{"compound": "Cu2O(100) with 5.6 bridging OH per nm² (a model of copper's native oxide), carrying the product of O-H* + RuCpEt(CO)2 → O-RuEt(CO)2* + CpH", "system": "H2 adsorbed, 1.43 nm² of surface per supercell", "method": "r2SCAN+rVV10", "remark": "the precursor's own reaction is doubtful", "minimum interatomic distance between H of the adsorbed molecule and Cu of the substrate surface [angstrom]": 2.94, "sum of the Bader net atomic charges over the adsorbed molecule [e]": -0.01}